Simulation summary

GFN1-xTB (tight binding) predicts that a Mo-for-W substitution (MoW) (site 2 of 2) in NbW2ReS8 (space group Pmm2, #25) (1/4 substitution) (remark: doubtful: it relaxed to a cell whose proportions differ from the given one's by over 8%) has a density of states within about 0.4 eV of the Fermi energy of 0.485 states/eV per atom.
r²SCAN gives the (11-20) surface of CoNiSi4 (space group R-3m) (7.5 Å film) a mean NN distance of 2.298 angstrom, an extent of the slab's atomic coordinates along the surface normal of 5.761 angstrom and a minimum interatomic distance of 2.270 angstrom.
DFT-LDA gives a rocksalt MgO(001) slab (4.2 Å thick layer) a conduction band minimum below the vacuum level of 2.1 eV. In experiments on MgO (Fm-3m), the electron affinity is 1 eV.
optB88-vdW predicts that epsilon-InSe has a formation energy per atom of -0.5 eV atom⁻¹. Measurements on InSe (phase not stated) find a formation enthalpy of -28 kcal/mol (298 K).
PBE0 predicts that zinc-blende GaN (space group F-43m) has a computed band gap Eg of 3.7 eV. When it is measured, the band gap is 3.3 eV (cubic).
GGA-PBEsol gives neutral Cu in an interstitial position (Cu_i) in GaAlPSb (space group Pmm2, #25) (32-atom supercell, elemental reference states) an E_f of 1.4 eV.
GGA-PBEsol gives a ZrP2(010) slab (space group Pnma, #62) (3.5 Å thick layer) a mean NN distance of 2.330 angstrom, an extent of the slab's atomic coordinates along the surface normal of 2.067 angstrom and a minimum interatomic distance of 2.210 angstrom.
r2SCAN+D3(BJ)-ATM gives the neutral S vacancy (VS) (site 4 of 4) in Sn4S5TeSe2 (space group Cm, #8) (24-atom supercell, elemental reference states) (remark: doubtful: it includes the strain energy of another functional's geometry) an E_f of 1.8 eV.
GGA-PBE gives a chalcopyrite MgSiN2(110) slab (space group I-42d, #122) (9.8 Å thick layer) a valence band maximum below the vacuum level of 5.3 eV.
GGA-PBE predicts that Ca4CTeI2 (space group C2/m, #12) has a lowest zone-center optical phonon frequency (negative if imaginary) of 50.65 cm⁻¹.
PET-OMAD-S (machine-learned potential) gives the neutral Mo vacancy (VMo) in MoGeSi (space group I4mm, #107) (27-atom supercell, elemental reference states) an E_f of 3.2 eV.
r²SCAN predicts that the neutral Ge vacancy (VGe) in GeSnO4 (space group P21/c, #14) (cell size N_atoms = 36) has a net μ_spin per cell of 4 μB and a largest on-site spin moment of 0.591 μB.
r²SCAN gives a (100) surface slab of SnO2 (ca. 11 Å thick) a valence band maximum below the vacuum level of 7.6 eV.
GGA-PBEsol predicts that a Ge-for-Ga substitution (GeGa) in InGaN2 (space group P-4m2, #115) (-2% biaxial strain in the (001) plane, 1/8 doping) has a computed energy gap between occupied and unoccupied states of 0.000 eV.
GGA-PBE predicts that YSc2InN4 (space group I-4m2, #119) has a direction-averaged hole mass mh (harmonic mean) of 0.408 m_0, a G_VRH of 117.8 GPa, a modulus of elasticity (Hill average) of 288.8 GPa, an elastic stiffness coefficient c11 of 308.4 GPa and an elastic stiffness coefficient c12 of 106.1 GPa.
optB88-vdW gives a neutral Se-on-Pb antisite (SePb) (site 2 of 2) in Pb3SSe2 (space group Immm, #71) (30-atom supercell, elemental reference states) an E_f of 2.3 eV.
GGA-PBEsol predicts that the (001) surface of rock-salt TaC (space group Fm-3m) (6.7 Å film) has a density of states within about 0.2 eV of the Fermi energy of 0.333 states/eV per atom.
GGA-PBE gives V2RuFe (space group P4/mmm, #123) a magnetization M of 0.3 μB/atom.
WC predicts that TiTaSi2 (space group Immm, #71) has a density of states within about 0.2 eV of the Fermi energy of 0.482 states/eV per atom and an average electron speed at the Fermi level of 5.414 10⁵ m/s.
GGA-PBE gives the (110) surface of K6Cl5Br (space group P2/m) (7.9 Å film) a mean NN distance of 2.960 angstrom, an extent of the slab's atomic coordinates along the surface normal of 6.276 angstrom and a minimum interatomic distance of 2.929 angstrom.
GGA-PBE gives an As-for-S substitution (AsS) in a sheet of InGaSSe (1/9 substitution) a valence band maximum below the vacuum level of 5.7 eV.
GGA-PBEsol gives a Cu-for-Au substitution (CuAu) (next to 6 Ga and 3 Zn) in AuZnGa (space group P31m, #157) (1/9 substitution) a density of states within about 0.4 eV of the Fermi energy of 0.279 states/eV per atom.
PET-OMAD-S (machine-learned potential) predicts that a delta-WN(11-20) slab (space group P-6m2, #187) (8.5 Å thick layer) has a surface energy σ of 1.9 J/m².
r2SCAN+D4 gives a rocksalt AlAs(001) slab (space group Fm-3m, #225) (5.2 Å thick layer) a density of states within about 0.2 eV of the Fermi energy of 0.412 states/eV per atom.
r²SCAN gives GaScAl2O6 (space group R3, #146) (remark: doubtful: it includes the strain energy of another functional's geometry) a formation energy per atom of -3.1 eV atom⁻¹.
GGA-PBEsol predicts that a 2H-Ge(0001) slab (10.1 Å slab, dangling bonds saturated with H) has a conduction band minimum below the vacuum level of 4.1 eV.
GGA-PBE gives a Sr-for-La substitution (SrLa) in LaHg2 (space group P6/mmm, #191) (-3% biaxial strain in the (0001) plane, 1/12 doping) a unit-cell parameter a of 4.933 angstrom, a length of lattice vector c of 3.825 angstrom, a ⟨dNN⟩ (dopant site, 14-fold coordination) of 3.553 angstrom and a ΔV_atom/V_atom of 1.141 %.
GGA-PBE gives neutral B in an interstitial position (B_i) in NaIn2 (space group P6/mmm, #191) (cell size N_atoms = 36) a largest displacement of a host atom of 0.249 angstrom.
r2SCAN+rVV10 predicts that a TiIrSi2(001) slab (space group P21/m, #11) (12.0 Å thick layer) has a density of states within about 0.2 eV of the Fermi energy of 0.507 states/eV per atom.
optB88-vdW predicts that a Bi-for-Mo substitution (BiMo) (site 2 of 2) in NbMo3Se8 (space group Imm2, #44) (1/6 substitution) (remark: doubtful: the average over energy may be far from the value at the Fermi level itself, and can even change the other way) has a density of states within about 0.4 eV of the Fermi energy of 0.322 states/eV per atom.
PET-OMAD-S (machine-learned potential) gives a neutral Ti-on-Ta antisite in Ta2TiC3 (space group Immm) (30-atom cell, from the pure elements) an E_f of -0.6 eV.
PBE0 gives a Hf-for-Zr substitution (HfZr) in Zr2TiSnN4Cl4 (space group Fmm2, #42) (1/6 substitution) a computed maximum gap around the Fermi energy of 3.068 eV and a computed energy gap between occupied and unoccupied states of 3.068 eV.